DFT results

CaCu16Cd7Si8S32 (space group Cm), (010) surface | DFT-r2SCAN (remark: perhaps lowered by a distortion) | surface energy: 0.62 J/m2
Zr9O2N4(10-12) surface (space group P-3c1) | DFT-PBEsol | surface energy: 2.10 J/m2
CuAg2SbS4(111) surface (space group I-42m) | DFT-r2SCAN | surface energy: 0.34 J/m2
WO3(102) surface (space group P2_1/c) | DFT-r2SCAN | surface energy: 0.53 J/m2
MgBaO2(11-26) surface (space group R-3m) | DFT-r2SCAN | surface energy: 0.20 J/m2
Sb4SiSe8 (space group F-43m), (210) surface | r2SCAN+rVV10 | surface energy: 0.27 J/m2
hexagonal ZnLiSb(11-20) surface (space group P6_3mc) | DFT-r2SCAN | surface energy: 0.52 J/m2
NbHfB2(001) surface (space group Amm2) | DFT-r2SCAN | surface energy: 2.57 J/m2
Ga2Co3Ge2(11-20) surface (space group R-3m), non-spin-polarized | r2SCAN+rVV10 | surface energy: 1.56 J/m2
Ni7Ta3(2-21) surface (space group P-1), non-spin-polarized | DFT-r2SCAN | surface energy: 2.79 J/m2
Ni16Mg6Ge7(100) surface (space group Fm-3m), non-spin-polarized | DFT-r2SCAN | surface energy: 1.77 J/m2
Rh2NbGa (space group I4/mmm), (112) surface | DFT-r2SCAN | surface energy: 1.92 J/m2